Calculated properties

When the (001) surface plane of orthorhombic YLaTe3 (Fddd, no. 70) is calculated with r²SCAN+rVV10, the surface energy is 0.50 J m-2.